First-principles data

According to DFT (r2SCAN), WB4 [P63/mmc] has a ΔE_f of -0.2 eV per atom.
At the DFT (r2SCAN) level, Cu5Zn4Ga [P4/mmm] shows a ΔE_f of -0.1 eV per atom.
At the DFT (r2SCAN) level, Sr2Mg6Sn3 [P-62m] shows a ΔE_f of -0.4 eV per atom.
According to r²SCAN+rVV10, Cd5O4(OH)2 [P-3m1] has a ΔE_f of -1.2 eV per atom.
According to DFT (r2SCAN), Y7Pd2Se2 [Imm2] has a ΔE_f of -1.1 eV per atom.
According to DFT (r2SCAN), La3CuGe3 [Imm2] has a ΔE_f of -0.8 eV per atom.
At the DFT (r2SCAN) level, NaHCl2 [R-3m] shows a ΔE_f of -1.3 eV per atom.
At the DFT (r2SCAN) level, FrGa(SeO4)2 [C2/m] shows a ΔE_f of -1.2 eV per atom.
According to r²SCAN+rVV10, LiAsO2 [P21/c] has a ΔE_f of -1.8 eV per atom.
At the DFT (r2SCAN) level, La4Ni3Ga [Pmm2] shows a ΔE_f of -0.3 eV per atom.
At the DFT (r2SCAN) level, Zr3P2 [Pnma] shows a ΔE_f of -1.4 eV per atom.
According to DFT (r2SCAN), TiZnGa2 [P4/mmm] has a ΔE_f of -0.4 eV per atom.
At the DFT (r2SCAN) level, MoMnIrSi [F-43m] shows a ΔE_f of -0.5 eV per atom.
According to r²SCAN+rVV10, CoSc6Br10 [P-1] has a ΔE_f of -1.7 eV per atom.
At the DFT (r2SCAN) level, Ni4As [I4/m] shows a ΔE_f of -0.1 eV per atom.
At the DFT (r2SCAN) level, La8Al2Si [C2/m] shows a ΔE_f of -0.3 eV per atom.